formula & case & theory & remark & harmonic frequency [cm⁻¹] \\
\hline
α-quartz SiO$_{2}$ & (C$_\text{Si}$–Ga$_\text{Si}$) defect complex, charge -1, C1 symmetry, local vibrational mode: the 3rd highest of 5, in a phonon gap & RPBE at r²SCAN's lattice & its lab check passed, but had no case like this & 910 \\